isolated Mg adatom on Zr(0001) | PBEsol | distance to the nearest Zr atom (at the easiest hop's saddle) 2.91 Å | height above the clean surface's outermost atom (at the easiest hop's saddle) 2.36 Å | magnitude of its Hirshfeld spin moment (at the easiest hop's saddle) 0.00 μB